Ru(EtCp)2 adsorbed on bare rutile SnO2(110) (coverage 0.78 per nm², intact) was studied in r²SCAN+rVV10, where its shortest bond from adsorbate C to surface Sn equals 2.46 Å, its largest change in C-C bond length on adsorption equals 0.036 Å, its largest change in Ru-C bond length on adsorption equals 0.030 Å and its largest change in C-H bond length on adsorption equals 0.021 Å.